First-principles data

NbZrTa2Si2 (Fmm2) | PET-MAD-S 1.6 (machine-learned potential) (remark: without LO-TO splitting) | highest zone-center phonon frequency: 386 cm-1
CaCdGe (P4/nmm) | PBEsol (remark: without LO-TO splitting) | highest zone-center phonon frequency: 186 cm-1
Bi4Te3O4 (Amm2) | PBEsol (remark: without LO-TO splitting) | highest zone-center phonon frequency: 368 cm-1
Ba₂SrRuSe₆ (R3̄) | MACE-MPA-0 (machine-learned potential) (remark: without LO-TO splitting) | highest zone-center phonon frequency: 208 cm-1